Calculated properties

Formula  Symmetry  System  Method  Remark  Result
Ga2AlP3  P3m1  (11-20) surface, 3.9 Å film  PET-OMAD-S+D3(BJ) (machine-learned potential)  -  surface formation energy 1.03 J/m2
CaGaGeH  P3m1, no. 156  Sn substituting for Ga (Sn_{Ga}), substituted fraction x = 1/9  r²SCAN+D3(BJ)  -  calculated largest gap near EF 0.630 eV; calculated E_gap (HOMO-LUMO) 0.000 eV
Fe4Co  C2/m, no. 12  (100) slab, t_film = 6.9 Å  PBEsol  doubtful  mean nearest-neighbour (NN) spacing 2.330 Å; distance between the top and bottom atomic planes of the slab 6.033 Å; minimum nearest-neighbour distance 2.293 Å
HfNbCN  P-6m2, no. 187  -  PBEsol  -  DOS within ~0.4 eV of EF 0.176 states/eV per atom